Relaxed structures from a DFT study of a C vacancy near the interface of Al2O3 on 4H-SiC(0001)

They can include metastable forms and reference structures, such as a clean host or a free molecule. Learned potentials proposed many of the starting structures, and made any amorphous part.

A periodic cell (Al50C74H4O81Si75, charge -3, net moment 1 μB), relaxed in r2SCAN:
284
Lattice="11.0974 0 0 -0.4268 11.0892 0 0.2194 0.2714 24.2736" pbc="T T T"
C 8.17 0.777 0.112
C 10.318 3.059 0.222
C 7.302 3.726 0.221
C 4.266 4.42 0.169
C 6.485 6.64 0.24
C 0.436 8.178 0.209
C 5.581 9.6 0.204
C 0.106 0.079 0.26
C 5.166 1.488 0.301
C 2.226 2.292 0.343
C 3.434 7.48 0.279
C 8.685 8.906 0.256
C 1.284 5.207 0.388
C 9.453 5.957 0.433
C 2.595 10.395 0.4
Si 6.474 0.242 0.808
Si 8.595 2.503 0.794
Si 5.588 3.245 0.833
Si 4.732 6.159 0.78
Si 6.89 8.383 0.805
Si 9.014 10.673 0.821
Si 0.467 1.834 0.883
Si 7.722 5.426 0.916
Si 1.707 6.985 0.878
Si 0.879 9.853 0.927
Si 3.495 1.028 0.989
Si 2.637 4.022 0.991
Si 9.912 7.679 0.992
Si 3.927 9.16 0.951
Si 10.701 4.719 1.067
C 6.463 0.277 2.726
C 8.595 2.502 2.726
C 5.595 3.245 2.746
C 4.729 6.202 2.718
C 6.907 8.418 2.72
C 9.031 10.657 2.731
C 3.472 1.037 2.834
C 0.492 1.787 2.772
C 2.612 4.001 2.843
C 7.727 5.448 2.796
C 1.746 6.949 2.777
C 9.874 7.689 2.84
C 3.896 9.166 2.807
C 0.893 9.901 2.798
C 10.713 4.72 2.888
Si 1.754 0.538 3.427
Si 9.868 1.287 3.395
Si 6.886 2.008 3.371
Si 3.906 2.769 3.447
Si 8.995 4.216 3.448
Si 6.009 4.972 3.401
Si 8.156 7.181 3.418
Si 5.184 7.918 3.387
Si 2.18 8.666 3.44
Si 10.29 9.42 3.432
Si 7.317 10.145 3.373
Si 4.338 10.881 3.43
Si 0.911 3.497 3.471
Si 3.033 5.744 3.453
Si 0.059 6.462 3.479
C 1.755 0.551 5.305
C 9.871 1.283 5.293
C 6.883 2.007 5.279
C 3.901 2.761 5.324
C 0.912 3.499 5.341
C 9.008 4.225 5.328
C 6.016 4.973 5.295
C 3.021 5.742 5.34
C 0.031 6.458 5.327
C 8.143 7.19 5.301
C 5.171 7.922 5.288
C 2.18 8.692 5.298
C 10.289 9.42 5.31
C 7.311 10.141 5.275
C 4.326 10.881 5.312
Si 6.457 0.279 5.921
Si 3.469 1.029 5.936
Si 0.483 1.776 5.946
Si 8.583 2.505 5.936
Si 5.612 3.249 5.929
Si 7.726 5.465 5.938
Si 9.855 7.684 5.939
Si 6.868 8.417 5.931
Si 3.878 9.143 5.948
Si 0.912 9.907 5.938
Si 9.012 10.644 5.925
Si 2.621 4.014 5.963
Si 10.731 4.744 5.968
Si 4.73 6.204 5.952
Si 1.692 7.016 6.147
C 6.451 0.264 7.806
C 3.473 1.013 7.815
C 0.485 1.768 7.824
C 8.591 2.502 7.824
C 5.632 3.237 7.815
C 2.644 3.962 7.835
C 10.761 4.746 7.84
C 7.752 5.466 7.818
C 4.775 6.183 7.829
C 9.844 7.695 7.802
C 6.868 8.418 7.817
C 3.869 9.115 7.833
C 0.906 9.916 7.808
C 9.009 10.645 7.806
Si 0.578 8.069 8.299
Si 8.147 0.77 8.437
Si 5.184 1.511 8.423
Si 2.202 2.261 8.445
Si 10.316 3.017 8.438
Si 4.342 4.468 8.44
Si 9.471 5.975 8.441
Si 8.586 8.911 8.438
Si 2.611 10.368 8.441
Si 10.732 11.113 8.431
Si 7.328 3.759 8.457
Si 1.463 5.36 8.459
Si 6.46 6.686 8.461
Si 3.319 7.295 8.456
Si 5.571 9.617 8.463
C 8.128 0.763 10.337
C 5.183 1.528 10.299
C 10.284 2.969 10.323
C 4.338 4.461 10.344
C 9.472 5.979 10.32
C 0.508 8.128 10.314
C 8.582 8.919 10.319
C 10.733 11.095 10.317
C 2.206 2.252 10.361
C 7.332 3.775 10.384
C 1.342 5.172 10.411
C 6.48 6.681 10.356
C 3.477 7.411 10.404
C 5.592 9.635 10.38
C 2.619 10.393 10.352
Si 3.49 1.033 10.946
Si 0.483 1.739 10.899
Si 8.57 2.483 10.892
Si 5.624 3.245 10.926
Si 2.627 3.98 10.948
Si 10.714 4.709 10.949
Si 9.89 7.705 10.935
Si 0.913 9.839 10.918
Si 9.008 10.633 10.904
Si 6.413 0.277 10.976
Si 7.805 5.525 11.037
Si 4.774 6.195 10.961
Si 1.765 6.891 10.97
Si 6.884 8.402 11
Si 3.883 9.129 10.96
H 0.498 1.694 12.378
O 10.574 4.644 12.538
H 4.768 6.119 12.458
O 9.081 10.722 12.545
O 6.199 0.365 12.618
O 3.631 1.129 12.628
O 8.451 2.414 12.563
O 5.606 3.163 12.607
O 2.784 3.99 12.64
O 9.763 7.884 12.605
O 6.927 8.276 12.604
O 3.752 9.253 12.623
O 0.889 9.668 12.582
O 8.022 5.681 12.681
O 1.834 6.855 12.66
Al 4.259 10.829 13.48
Al 3.991 2.876 13.561
Al 8.14 7.423 13.55
Al 9.569 1.049 13.741
Al 6.904 2.322 13.724
Al 9.337 4.113 13.658
Al 2.033 8.492 13.653
Al 10.193 9.431 13.664
Al 2.564 5.44 13.903
O 10.314 2.627 14.168
O 10.501 11.13 14.396
O 7.962 1.013 14.604
O 5.089 1.897 14.639
O 7.722 3.753 14.579
O 8.732 8.898 14.615
O 2.723 10.163 14.594
O 3.92 4.384 14.737
O 2.914 7.099 14.732
O 0.489 8.761 14.766
Al 1.118 11.078 14.842
O 2.05 1.713 14.852
O 1.263 4.582 14.941
Al 0.716 2.832 15.046
O 9.741 5.231 15.065
O 5.189 10.38 15.093
O 7.611 6.832 15.236
Al 7.883 5.135 15.716
Al 6.657 11.179 15.77
Al 0.135 5.53 15.944
Al 3.848 9.613 16.047
Al 8.148 8.396 16.216
Al 4.688 1.437 16.282
Al 4.412 4.415 16.422
Al 2.854 7.181 16.485
O 0.984 6.912 16.617
Al 0.392 8.647 16.592
O 0.62 10.69 16.593
O 11.03 2.422 16.651
O 6.208 4.392 16.682
O 4.539 8.006 16.849
O 2.326 8.897 16.835
O 6.36 1.388 16.857
O 7.367 10.023 16.888
O 3.495 11.12 16.989
O 9.713 8.489 17.143
O 4.022 2.818 17.195
O 8.803 5.064 17.321
O 3.231 5.555 17.269
Al 0.288 0.95 17.535
Al 6.868 2.956 17.613
O 0.287 4.763 17.603
Al 9.994 3.599 17.69
O 7.276 7.469 17.728
Al 1.968 10.475 17.836
O 8.543 2.552 17.87
O 1.89 1.121 18.348
Al 5.612 7.805 18.254
Al 1.82 5.228 18.393
Al 8.608 6.474 18.371
O 0.595 9.082 18.607
O 9.733 11.288 18.564
Al 3.262 2.185 18.692
Al 7.112 10.317 18.672
O 5.531 9.518 18.917
Al 9.917 9.053 18.971
O 2.267 3.613 19.19
Al 9.112 1.495 19.324
O 10.459 2.791 19.261
O 6.295 3.506 19.254
O 2.732 10.017 19.323
O 9.822 7.23 19.407
O 7.417 0.815 19.469
O 4.646 1.266 19.494
O 5.348 6.47 19.55
O 8.201 9.31 19.588
O 1.669 6.489 19.665
Al 4.312 10.55 19.744
O 8.119 5.542 19.79
Al 1.818 8.447 19.813
Al 6.457 5.122 19.983
Al 0.866 2.95 20.095
Al 5.87 2.242 20.467
O 3.41 8.159 20.59
O 1.139 1.434 20.931
Al 9.424 6.287 20.928
O 10.196 9.68 20.935
Al 4.417 6.922 21.12
O 9.493 1.144 21.187
O 0.625 4.277 21.186
Al 10.98 0.269 21.416
O 4.73 3.16 21.405
Al 1.495 5.868 21.436
Al 8.5 9.196 21.393
O 1.373 9.034 21.511
O 4.53 10.31 21.482
O 3.341 5.573 21.656
O 8.316 7.43 21.737
O 7.219 2.364 21.776
O 6.514 5.222 21.808
O 10.999 6.851 21.752
O 5.761 7.888 21.865
O 9.232 4.709 22.038
O 7.249 10.347 21.971
Al 3.031 9.34 22.053
Al 2.329 1.096 22.294
Al 8.175 0.95 22.372
Al 7.632 3.971 22.53
Al 0.002 8.511 22.531
Al 5.743 9.586 22.52
Al 3.905 4.092 22.575
Al 6.917 6.809 22.591
Al 10.824 4.236 22.749
O 0.594 0.472 23.057
O 2.654 2.702 23.104
O 3.558 8.025 23.117
O 9.398 9.225 23.109
O 1.215 5.249 23.235
O 2.721 10.795 23.167
H 5.297 1.75 23.48
H 9.719 6.277 23.619

A periodic cell (Al50C74H4O81Si75, charge -3, net moment 1 μB), relaxed in r2SCAN:
284
Lattice="11.0974 0 0 -0.4268 11.0892 0 0.2194 0.2714 24.2736" pbc="T T T"
C 8.215 0.778 0.145
C 10.367 3.105 0.245
C 7.342 3.721 0.243
C 4.31 4.425 0.162
C 6.522 6.646 0.195
C 0.49 8.204 0.173
C 5.634 9.598 0.231
C 2.672 10.339 0.249
C 0.063 0.115 0.303
C 5.209 1.485 0.296
C 2.25 2.304 0.342
C 3.502 7.509 0.29
C 8.717 8.899 0.297
C 1.335 5.241 0.404
C 9.5 5.974 0.447
Si 6.524 0.243 0.803
Si 8.648 2.506 0.802
Si 5.625 3.236 0.833
Si 4.782 6.176 0.755
Si 6.932 8.386 0.811
Si 0.952 9.914 0.828
Si 3.505 0.956 0.869
Si 0.493 1.846 0.888
Si 7.765 5.437 0.894
Si 1.763 7.018 0.863
Si 9.036 10.673 0.898
Si 2.671 4.022 0.987
Si 9.97 7.694 0.997
Si 3.958 9.201 0.959
Si 10.749 4.747 1.088
C 6.501 0.288 2.733
C 8.638 2.516 2.744
C 5.627 3.249 2.746
C 4.782 6.207 2.699
C 6.948 8.414 2.738
C 3.494 1.036 2.772
C 0.52 1.804 2.793
C 2.645 4.006 2.835
C 7.77 5.461 2.79
C 1.804 6.973 2.777
C 3.948 9.183 2.822
C 0.922 9.924 2.753
C 9.041 10.652 2.794
C 10.762 4.755 2.927
C 9.941 7.69 2.87
Si 1.787 0.546 3.402
Si 9.899 1.292 3.409
Si 6.923 2.016 3.365
Si 3.932 2.758 3.411
Si 9.036 4.232 3.449
Si 6.054 4.976 3.38
Si 3.091 5.741 3.397
Si 8.209 7.189 3.422
Si 5.224 7.927 3.375
Si 2.222 8.708 3.399
Si 10.333 9.434 3.432
Si 7.337 10.147 3.393
Si 4.368 10.909 3.402
Si 0.943 3.504 3.476
Si 0.142 6.489 3.523
C 1.776 0.549 5.308
C 9.889 1.292 5.314
C 6.912 2.026 5.281
C 3.919 2.766 5.31
C 9.05 4.248 5.341
C 6.067 4.975 5.28
C 3.109 5.709 5.27
C 8.208 7.196 5.321
C 5.209 7.93 5.283
C 2.227 8.728 5.271
C 10.322 9.429 5.326
C 7.327 10.15 5.296
C 4.356 10.924 5.29
C 0.936 3.505 5.354
C 0.179 6.494 5.451
Si 6.478 0.302 5.918
Si 3.484 1.043 5.924
Si 0.499 1.776 5.949
Si 8.604 2.52 5.941
Si 5.63 3.257 5.915
Si 2.642 4.011 5.945
Si 7.759 5.474 5.939
Si 4.793 6.198 5.912
Si 6.905 8.424 5.929
Si 3.928 9.199 5.901
Si 0.932 9.908 5.944
Si 9.029 10.651 5.933
Si 10.768 4.751 5.99
Si 1.995 7.021 6.045
Si 9.92 7.702 5.975
C 6.44 0.284 7.806
C 3.455 1.04 7.81
C 0.471 1.767 7.838
C 8.565 2.506 7.834
C 5.605 3.256 7.809
C 2.599 4 7.835
C 7.722 5.479 7.825
C 4.734 6.199 7.791
C 9.856 7.697 7.847
C 6.864 8.425 7.815
C 3.877 9.185 7.785
C 0.897 9.889 7.832
C 9 10.647 7.823
C 10.696 4.72 7.865
Si 3.258 7.401 8.181
Si 8.129 0.776 8.447
Si 5.165 1.528 8.422
Si 4.306 4.487 8.429
Si 5.568 9.64 8.446
Si 2.595 10.401 8.434
Si 10.718 11.114 8.449
Si 2.181 2.278 8.45
Si 10.275 2.993 8.46
Si 7.299 3.768 8.465
Si 1.295 5.282 8.53
Si 9.425 5.979 8.472
Si 6.422 6.704 8.452
Si 0.493 8.106 8.532
Si 8.567 8.919 8.463
C 3.345 7.417 10.216
C 8.089 0.766 10.348
C 5.152 1.541 10.298
C 10.238 2.97 10.346
C 4.292 4.469 10.331
C 6.414 6.699 10.341
C 8.531 8.928 10.346
C 2.573 10.416 10.344
C 10.696 11.109 10.34
C 2.175 2.263 10.368
C 7.292 3.787 10.392
C 1.277 5.165 10.445
C 9.417 5.995 10.352
C 0.424 8.17 10.435
C 5.54 9.636 10.354
Si 0.451 1.752 10.918
Si 8.521 2.487 10.917
Si 5.588 3.257 10.93
Si 4.676 6.229 10.863
Si 3.813 9.125 10.89
Si 8.966 10.643 10.929
Si 6.369 0.273 10.972
Si 3.465 1.044 10.956
Si 2.591 3.982 10.964
Si 10.643 4.708 10.982
Si 1.701 6.901 10.967
Si 9.809 7.719 11.009
Si 6.822 8.414 11.007
Si 0.876 9.886 10.982
Si 7.733 5.543 11.054
H 0.486 1.706 12.395
H 4.595 6.264 12.359
O 6.153 0.317 12.606
O 3.615 1.116 12.636
O 8.4 2.412 12.582
O 5.572 3.168 12.606
O 2.765 3.989 12.646
O 10.5 4.659 12.566
O 1.826 6.864 12.641
O 6.852 8.299 12.611
O 3.709 9.195 12.562
O 0.892 9.74 12.638
O 9.037 10.723 12.568
O 7.916 5.73 12.687
O 9.684 7.894 12.669
Al 4.236 10.762 13.461
Al 3.974 2.869 13.574
Al 8.032 7.436 13.598
Al 9.313 4.09 13.712
Al 2.019 8.482 13.661
Al 10.1 9.419 13.745
Al 9.523 1.039 13.773
Al 6.861 2.338 13.765
Al 2.553 5.429 13.924
O 10.291 2.61 14.171
O 10.434 11.111 14.445
O 7.919 1.019 14.624
O 7.691 3.764 14.589
O 2.726 10.118 14.579
O 5.098 1.935 14.657
O 3.906 4.377 14.743
O 2.897 7.091 14.718
O 8.626 8.904 14.668
O 2.006 1.673 14.833
O 0.455 8.749 14.772
Al 1.083 11.024 14.816
O 1.238 4.571 14.933
Al 0.696 2.816 15.055
O 9.712 5.224 15.088
O 5.173 10.403 15.096
O 7.544 6.82 15.28
Al 7.834 5.128 15.751
Al 6.654 11.164 15.809
Al 0.116 5.525 15.95
Al 3.853 9.609 16.063
Al 4.685 1.406 16.281
Al 8.076 8.385 16.3
Al 4.407 4.398 16.435
Al 2.889 7.191 16.478
O 1.008 6.89 16.613
Al 0.393 8.622 16.612
O 0.616 10.658 16.582
O 11.008 2.445 16.654
O 6.194 4.348 16.72
O 4.56 8.038 16.811
O 2.329 8.889 16.843
O 6.339 1.359 16.89
O 7.371 10.041 16.945
O 3.471 11.106 16.996
O 9.702 8.457 17.139
O 4.011 2.79 17.184
O 3.246 5.563 17.244
O 8.745 5.07 17.331
Al 0.267 0.94 17.482
O 0.253 4.773 17.601
Al 6.837 2.912 17.657
Al 9.943 3.618 17.708
O 7.2 7.517 17.824
O 8.511 2.551 17.911
Al 1.946 10.461 17.855
O 1.856 1.105 18.319
Al 1.807 5.274 18.343
Al 8.497 6.442 18.415
Al 5.406 7.821 18.401
O 10.118 0.264 18.48
O 0.613 8.999 18.588
Al 3.21 2.171 18.652
Al 7.174 10.327 18.748
Al 9.959 8.916 18.951
O 5.586 9.59 18.995
O 2.269 3.659 19.116
O 10.405 2.895 19.302
O 6.202 3.378 19.329
Al 9.181 1.496 19.395
O 9.773 7.164 19.4
O 2.617 10.049 19.412
O 4.547 1.16 19.547
O 5.489 6.26 19.503
O 7.39 0.854 19.559
O 1.64 6.48 19.64
O 3.769 7.926 19.612
Al 1.986 8.352 19.718
O 8.367 9.408 19.666
O 8.172 5.393 19.811
Al 4.236 10.412 19.827
Al 6.526 4.976 20.011
Al 0.82 3.181 20.056
Al 5.967 1.99 20.439
Al 4.424 6.899 20.849
O 1.308 1.793 20.926
Al 9.395 6.234 20.944
O 9.672 1.014 21.13
O 10.476 9.627 21.114
O 0.633 4.461 21.18
Al 0.341 0.308 21.538
O 4.389 2.674 21.514
Al 1.482 6.089 21.46
Al 8.614 9.217 21.477
O 3.409 5.609 21.594
O 1.767 8.367 21.551
O 4.362 10.27 21.605
O 8.248 7.406 21.665
O 5.688 7.819 21.746
O 7.24 2.284 21.808
O 6.474 5.066 21.828
O 10.882 6.824 21.787
Al 2.833 1.604 21.855
O 7.238 10.291 21.996
O 1.817 11.027 21.96
O 9.237 4.668 22.075
Al 8.37 0.867 22.377
Al 6.858 6.764 22.519
Al 0.068 8.471 22.459
Al 5.664 9.489 22.547
Al 7.68 3.893 22.566
Al 3.924 4.144 22.58
Al 2.816 9.703 22.595
Al 10.878 4.311 22.76
O 2.608 2.837 23.14
O 11.071 0.575 23.196
O 1.27 5.348 23.245
O 3.726 8.228 23.169
O 9.389 9.095 23.164
H 5.42 1.748 23.474
H 9.777 6.308 23.634

A periodic cell (Al50C74H4O81Si75, charge -3, net moment 1 μB), relaxed in r2SCAN:
284
Lattice="11.0974 0 0 -0.4268 11.0892 0 0.2194 0.2714 24.2736" pbc="T T T"
C 8.177 0.766 0.113
C 10.325 3.048 0.218
C 7.31 3.717 0.219
C 4.273 4.41 0.162
C 6.493 6.632 0.236
C 0.443 8.168 0.212
C 5.585 9.589 0.21
C 0.113 0.065 0.264
C 5.173 1.477 0.301
C 2.233 2.278 0.335
C 3.439 7.47 0.277
C 8.691 8.896 0.258
C 1.29 5.197 0.385
C 9.46 5.948 0.432
C 2.601 10.383 0.407
Si 6.48 0.232 0.81
Si 8.601 2.492 0.792
Si 5.595 3.236 0.829
Si 4.742 6.15 0.771
Si 6.897 8.373 0.807
Si 9.02 10.662 0.824
Si 0.474 1.821 0.881
Si 7.729 5.418 0.914
Si 1.713 6.975 0.878
Si 0.888 9.838 0.937
Si 3.501 1.017 0.989
Si 2.643 4.007 0.98
Si 9.919 7.669 0.994
Si 3.93 9.147 0.959
Si 10.707 4.707 1.064
C 6.469 0.266 2.727
C 8.601 2.49 2.723
C 5.602 3.237 2.742
C 4.741 6.194 2.706
C 6.916 8.408 2.724
C 9.04 10.645 2.734
C 3.478 1.023 2.833
C 0.5 1.771 2.772
C 2.618 3.982 2.829
C 7.734 5.442 2.795
C 1.754 6.931 2.777
C 9.883 7.678 2.841
C 3.898 9.151 2.819
C 0.905 9.881 2.812
C 10.717 4.706 2.885
Si 1.762 0.521 3.433
Si 9.875 1.276 3.394
Si 6.89 2 3.368
Si 3.914 2.755 3.439
Si 8.996 4.205 3.441
Si 6.016 4.965 3.397
Si 3.05 5.721 3.426
Si 8.168 7.174 3.424
Si 5.193 7.908 3.389
Si 10.299 9.408 3.44
Si 7.325 10.136 3.376
Si 4.344 10.87 3.431
Si 0.917 3.482 3.465
Si 0.065 6.447 3.477
Si 2.186 8.636 3.469
C 1.765 0.525 5.314
C 9.876 1.275 5.293
C 6.884 2.002 5.275
C 3.911 2.743 5.314
C 0.917 3.483 5.334
C 9 4.212 5.317
C 6.023 4.973 5.293
C 3.059 5.696 5.292
C 0.038 6.434 5.323
C 8.164 7.187 5.311
C 5.184 7.918 5.291
C 10.302 9.41 5.319
C 7.32 10.138 5.278
C 4.331 10.872 5.311
C 2.185 8.627 5.351
Si 6.463 0.277 5.921
Si 3.477 1.021 5.936
Si 0.489 1.76 5.944
Si 8.583 2.497 5.933
Si 5.616 3.249 5.925
Si 2.635 3.989 5.944
Si 7.73 5.464 5.936
Si 4.735 6.203 5.947
Si 6.883 8.415 5.934
Si 9.023 10.636 5.93
Si 10.715 4.721 5.952
Si 9.886 7.675 5.954
Si 3.889 9.139 5.954
Si 0.925 9.875 5.959
Si 1.739 6.835 6.146
C 6.463 0.288 7.806
C 3.478 1.039 7.815
C 0.487 1.769 7.823
C 8.581 2.503 7.82
C 5.624 3.264 7.81
C 2.635 3.976 7.816
C 10.704 4.713 7.819
C 7.738 5.485 7.816
C 4.725 6.229 7.829
C 9.911 7.695 7.821
C 6.889 8.43 7.822
C 3.913 9.184 7.837
C 0.925 9.916 7.829
C 9.021 10.648 7.812
Si 1.371 5.363 8.3
Si 8.154 0.778 8.438
Si 5.188 1.536 8.421
Si 2.2 2.282 8.441
Si 10.3 3.006 8.433
Si 4.322 4.502 8.432
Si 9.465 5.985 8.44
Si 0.666 8.096 8.446
Si 8.618 8.91 8.444
Si 2.626 10.405 8.45
Si 10.743 11.118 8.439
Si 7.324 3.773 8.453
Si 6.439 6.706 8.459
Si 3.292 7.465 8.463
Si 5.603 9.651 8.468
C 8.133 0.781 10.338
C 5.186 1.552 10.297
C 10.283 2.989 10.317
C 4.336 4.489 10.333
C 1.341 5.223 10.341
C 9.469 6.003 10.319
C 8.587 8.936 10.328
C 10.737 11.12 10.327
C 2.204 2.282 10.354
C 7.331 3.794 10.379
C 6.477 6.702 10.354
C 3.477 7.45 10.409
C 0.498 8.172 10.389
C 5.601 9.662 10.386
C 2.622 10.422 10.362
Si 3.491 1.065 10.944
Si 0.484 1.767 10.899
Si 8.572 2.504 10.889
Si 5.622 3.271 10.92
Si 2.619 4.021 10.918
Si 10.722 4.737 10.925
Si 9.011 10.653 10.909
Si 6.418 0.304 10.98
Si 7.804 5.542 11.032
Si 4.769 6.222 10.954
Si 1.765 6.919 10.972
Si 9.883 7.726 10.961
Si 6.886 8.421 11.001
Si 3.89 9.162 10.971
Si 0.917 9.883 10.956
H 0.502 1.722 12.379
O 10.591 4.664 12.518
H 4.76 6.141 12.451
O 6.202 0.403 12.623
O 3.629 1.161 12.625
O 8.451 2.431 12.558
O 5.604 3.19 12.602
O 2.775 4.025 12.617
O 9.753 7.901 12.63
O 6.924 8.288 12.606
O 3.763 9.286 12.632
O 0.902 9.727 12.62
O 9.082 10.74 12.551
O 8.027 5.693 12.677
O 1.839 6.865 12.661
Al 3.987 2.901 13.546
Al 4.26 10.865 13.49
Al 9.342 4.141 13.641
Al 8.131 7.439 13.56
Al 9.564 1.072 13.745
Al 6.902 2.336 13.715
Al 2.035 8.511 13.667
Al 10.172 9.453 13.687
Al 2.556 5.457 13.894
O 10.313 2.651 14.16
O 10.478 11.148 14.421
O 7.96 1.032 14.606
O 5.078 1.908 14.629
O 7.724 3.768 14.569
O 8.71 8.92 14.627
O 2.726 10.174 14.604
O 3.913 4.397 14.726
O 2.911 7.116 14.733
O 2.037 1.712 14.848
O 0.482 8.78 14.774
Al 1.106 11.076 14.835
O 1.261 4.592 14.939
Al 0.714 2.84 15.043
O 9.741 5.255 15.052
O 5.189 10.401 15.099
O 7.604 6.843 15.239
Al 7.883 5.145 15.708
Al 6.662 11.194 15.774
Al 0.133 5.54 15.941
Al 3.85 9.625 16.052
Al 8.139 8.407 16.226
Al 4.687 1.443 16.275
Al 4.409 4.423 16.413
Al 2.853 7.191 16.487
O 11.024 2.428 16.648
O 0.982 6.922 16.616
Al 0.389 8.656 16.602
O 0.619 10.694 16.596
O 6.205 4.402 16.674
O 2.327 8.905 16.841
O 6.359 1.404 16.853
O 4.541 8.015 16.85
O 7.362 10.035 16.897
O 3.496 11.13 16.995
O 9.708 8.496 17.146
O 4.019 2.826 17.186
O 8.803 5.068 17.313
O 3.23 5.562 17.265
Al 0.284 0.955 17.532
Al 6.868 2.97 17.607
O 0.286 4.769 17.599
Al 9.994 3.603 17.689
O 7.274 7.475 17.732
Al 1.967 10.484 17.837
O 8.54 2.559 17.874
O 1.885 1.129 18.349
Al 5.609 7.81 18.258
Al 1.821 5.229 18.39
Al 8.607 6.476 18.368
O 0.592 9.082 18.609
O 9.728 11.295 18.563
Al 3.265 2.188 18.684
Al 7.107 10.325 18.681
O 5.528 9.522 18.923
Al 9.914 9.055 18.974
O 6.293 3.509 19.248
O 2.27 3.616 19.187
Al 9.112 1.502 19.326
O 10.461 2.794 19.26
O 2.725 10.021 19.326
O 9.82 7.231 19.405
O 7.41 0.826 19.478
O 4.644 1.266 19.49
O 5.349 6.472 19.551
O 8.199 9.316 19.591
O 1.67 6.489 19.664
Al 4.306 10.552 19.749
O 8.121 5.539 19.786
Al 1.817 8.447 19.813
Al 6.457 5.122 19.983
Al 0.871 2.946 20.091
Al 5.883 2.235 20.457
O 3.412 8.16 20.587
O 1.14 1.434 20.936
Al 9.427 6.284 20.925
O 10.197 9.679 20.934
Al 4.417 6.922 21.122
O 9.495 1.143 21.188
O 0.629 4.273 21.182
Al 10.982 0.267 21.416
O 4.74 3.151 21.399
Al 1.497 5.864 21.434
Al 8.502 9.194 21.395
O 1.374 9.027 21.513
O 4.532 10.308 21.485
O 3.345 5.567 21.653
O 8.318 7.428 21.732
O 7.225 2.362 21.776
O 6.518 5.219 21.807
O 11.001 6.846 21.75
O 5.763 7.885 21.867
O 9.235 4.705 22.035
O 7.251 10.343 21.976
Al 3.032 9.337 22.054
Al 2.331 1.081 22.294
Al 8.179 0.947 22.373
Al 7.637 3.968 22.529
Al 0.006 8.504 22.535
Al 5.745 9.582 22.524
Al 3.913 4.082 22.567
Al 6.921 6.806 22.587
Al 10.828 4.229 22.745
O 0.6 0.455 23.059
O 2.661 2.689 23.098
O 3.56 8.019 23.116
O 9.402 9.215 23.11
O 1.218 5.244 23.232
O 2.725 10.784 23.175
H 5.303 1.738 23.48
H 9.726 6.271 23.619
